Within r²SCAN on r²SCAN+rVV10 geometries, a surface O atom (bonded to 2 Hf; accepting an H bond from N; 0.8 Å below the adsorbate-free surface's top heavy atom) beside reacted HfCp(NMe2)3 (turned into C11H24HfN3 (with H from the slab, on Hf and O)) on hydroxylated monoclinic HfO2 (001) facet with 7.6 μ-OH groups per nm² (coverage 0.95 per nm²) (remark: other products may be lower) is found to have a Bader atomic charge q(O) in the electronic ground state of -1.28 e and an atoms-in-molecules (AIM) charge on O with the core vacancy present and its charge counted of -0.77 e. A surface O atom (bonded to H and Si, and to Sr of the adsorbate; 0.1 Å above the adsorbate-free surface's top heavy atom) beside intact adsorbed Sr(C5Me5)2 on α-cristobalite SiO2(101) with 4.9 single silanols per nm² (coverage 0.61 per nm²) was studied in r²SCAN on r²SCAN+rVV10 geometries (remark: at best metastable, as a reacted form is lower), where its Bader atomic charge q(O) in the electronic ground state equals -1.48 e and its atoms-in-molecules (AIM) charge on O with the core vacancy present and its charge counted equals -0.89 e. Within r2SCAN, a fluorine atom occupying an oxygen lattice site adjacent to a germanium atom occupying a lanthanum lattice site in A-type La2O3 (charge 0, on the O site with 4 La at 2.37 to 2.45 Å, atom: O with 1 Ge at 2.06 Å and 5 La at 2.63 to 2.90 Å, 2.1 Å from the defect) is found to have a ground-state q_Bader(O) of -1.40 e and a change in O Bader charge relative to the perfect crystal of 0.04 e.